Calculated properties

crystal & symmetry & system & functional & remark & result \\
\hline
trigonal TiV$_3$Al$_2$C$_2$ & P3m1 & Cd replacing Al (next to 6 Al and 6 V), substitution level 1/8 & r²SCAN+SOC & doubtful: it includes the strain energy of another functional's geometry & substitution energy E$_{sub}$ 1.14 eV \\
zinc-blende Sn$_{0.5}$Ge$_{0.5}$ & - & (110) facet, H-terminated 8.7 Å slab & PBEsol & - & electron affinity (EA) 3.78 eV \\
monoclinic ordered PtGe$_{0.5}$Si$_{0.5}$ & P2$_1$/m & - & PBEsol & - & mean atomic volume 15.6 A^3/atom \\
tetragonal WSi2 & I4/mmm & (001) surface, 15.6 Å film & PBE & - & density of states within about 0.2 eV of the Fermi energy 0.355 states/eV per atom \\